Computed values

formula, space group, method, result
Mg1 O16 Ti3 V5, #1, r2SCAN+U, Ti 3d orbital occupancy per atom 1.9; centroid of the occupied Ti 3d PDOS (E_VBM = 0) -4.95 eV; V 3d orbital occupancy per atom 3.0; centroid of the occupied V 3d PDOS (E_VBM = 0) -3.26 eV; O 2p orbital occupancy per atom 4.9; centroid of the occupied O 2p PDOS (E_VBM = 0) -4.28 eV
Ce1 Pm3 S8 Tl4, #166, r2SCAN+rVV10, cell volume per atom 27.4 Å³ per atom
Fe13Co3, P4/mmm, r²SCAN, shear modulus G 89.6 GPa; Young's modulus (Y) 233 GPa; Poisson's coefficient ν 0.30; D_calc 8.15 g/cm³; incompressibility K 192 GPa; A^U 0.70
Ga5 O14 Sn1 Y3, #150, HSE06, calculated smallest valence-to-conduction band separation at the same k-point 5.10 eV; bandgap calculated with spin–orbit coupling (SOC) 5.07 eV; calculated Eg^dir (with SOC) 5.09 eV
Mg1 S3 Sb1 Tl1, #11, r2SCAN+rVV10 shifted to the HSE06 gap, "calculated absorption threshold measured from the band-gap energy 0.36 eV; E_onset (direct absorption, α = 10/μm) 2.87 eV; α_dir(589 nm) 0.092 per μm; ideal solar cell efficiency for a 0.5 μm thick absorber with direct absorption only 13.8 %"
ScMgZn4, P6/mmm, r²SCAN, partial DOS of Sc 3d states at EF per eV and Sc atom 1.26; partial DOS of Zn 3d states at EF per eV and Zn atom 0.009
Br1 O2 Pb1 Tl1, #11, r2SCAN+rVV10, "in-plane effective electron mass m*e,∥ 1.9 mₑ; m*_DOS (electrons) 1.7 mₑ; effective density of states in the conduction band at 300 K 5.6e+19 per cm³; gap to the next-higher conduction band 0.82 eV; effective mass of a hole (m*h) 2.2 mₑ; in-plane effective mass of holes 1.7 mₑ"
Mo1 N2 O1 Sr1, #1, r²SCAN, energy above hull (E_hull) 0.0 meV atom⁻¹; E_coh 5.45 eV atom⁻¹; D_calc 5.78 g/cm³
Cu1 Pt6 Zn10, #162, r²SCAN, formation energy -0.43 eV atom⁻¹
Ba1 F5 Sc1, #71, HSE06, calculated bandgap 8.91 eV
CaAgO2, C2/m, HSE06, calculated bandgap 0.58 eV
Ir2 Rh1, #71, r²SCAN, real part of the relative permittivity at 633 nm -28; imaginary part of the dielectric function at 633 nm 40
Al1 Ga1 Mg1 Se4, #82, r2SCAN+rVV10, energy spacing of the two uppermost valence bands 0.01 eV
Ba4Mn3CmO12, C2/m, r2SCAN+U, Mn spin moment magnitude (with SOC) 2.57 μ_B; size of the spin moment μS per curium atom with spin-orbit interaction included 5.19 μ_B
Sc4CSe2S, P2/m, r²SCAN, Im ε_inter at ħω = 0.5 eV 32; Im ε_inter at ħω = 0.75 eV 14; Im ε_inter at ħω = 1 eV 8.6; Im ε_inter at ħω = 1.25 eV 5.8; Im ε_inter at ħω = 1.5 eV 6.0; Im ε_inter at ħω = 2 eV 5.4
Ca6 Pt1 Te2, #189, r2SCAN+rVV10, principal EFG component Vzz at the Te site -3.85 ×10²¹ V/m²; EFG asymmetry parameter η at the Te site 0.14
Au3 Nb1 Te4, #215, r2SCAN+SOC, r2SCAN+SOC band gap 1.10 eV
Co1 Mg1 Ni1 Ti1, #216, r²SCAN, Im ε_inter at ħω = 0.5 eV 38; Im ε_inter at ħω = 0.75 eV 19; Im ε_inter at ħω = 1 eV 21; Im ε_inter at ħω = 1.25 eV 21; Im ε_inter at ħω = 1.5 eV 24; Im ε_inter at ħω = 2 eV 26
AgNbO3, R3c, r²SCAN, formation energy -2.08 eV atom⁻¹
Ra1 S2 Zn1, #63, r2SCAN+rVV10, principal EFG component Vzz at the Ra site -5.90 ×10²¹ V/m²; EFG asymmetry parameter η at the Ra site 0.80; principal EFG component Vzz at the Zn site -1.80 ×10²¹ V/m²; EFG asymmetry parameter η at the Zn site 0.61; size of the Zn NMR quadrupolar coupling CQ 5.32 MHz; Zn NQR frequency ν_NQR (highest line) 1.50 MHz
Ac1 Ba1 Mn1 O4, #107, r2SCAN+U, average Bader volume of Ba 21.9 Å^3; average Bader volume of Mn 7.8 Å^3; average Bader volume of Ac 21.4 Å^3; average Bader volume of O 13.4 Å^3
Cs2 Ho2 Pu1 S6, #12, r2SCAN+rVV10, formation energy -2.08 eV atom⁻¹
Na3PaI2Cl6, C2/m, r2SCAN+rVV10, energy above hull (E_hull) 55 meV atom⁻¹; E_coh 3.65 eV atom⁻¹; D_calc 3.41 g/cm³; SOC-corrected formation energy -1.897 eV atom⁻¹
Ag5 Ba1, #191, r²SCAN, nearest-neighbour Ag–Ag distance 2.84 Å; shortest Ba–Ag distance 3.39 Å